{"formula": "alpha-cristobalite SiO₂ (101) surface carrying 4.9 × 10¹⁴ single silanols/cm²", "case": "band of the antisymmetric Si-O stretch of O bonded to two Si (one mode per cell) at the reacting site before the step O-SiMe3* + Al2Me6 → O-Al2Me5* + SiMe4 (earlier: SiMe3(NMe2) binds at O-H and loses NMe2 as HNMe2), 1.6 nm² cell", "xc": "DFT (PBEsol)", "remark": "not checked against measurements", "IR intensity per cell with the field normal to the surface [km/mol]": 360}